Simulation summary

LDA predicts that trigonal ZrSe2 (zirconium diselenide) [P-3m1] (under uniaxial strain of +2% in the [1-100] direction, other dimensions fixed) has an elastic strain energy of 3.510 meV/atom and a stress along the uniaxial loading direction (positive for tension) of 2.326 GPa.
LDA gives a 2D form of CrMoO6 (remark: doubtful) a mean nearest-neighbour (NN) spacing of 1.730 Å.